Calculated properties

crystal	symmetry	case	theory	result	experimental value
Ca3Ag3AsP2	P-62m	-	r²SCAN+rVV10	mean atomic volume 20.2 A^3/atom	-
θ-Al2O3	C2/m	(1 0 0) slab, thickness t = 11.6 Å	PBEsol	conduction band minimum below the vacuum level 2.79 eV	Al2O3 (phase not stated): electron affinity = 1.92 eV
CaHgGeSb2	P-6m2	-	r2SCAN	length of lattice vector a 4.547 Å; c lattice constant 17.18 Å	-
Cu3Al2	C2/m	(001) surface, 5.2 Å film	r2SCAN	electronic density of states near the Fermi level (within about 0.2 eV) 0.322 states/eV per atom	-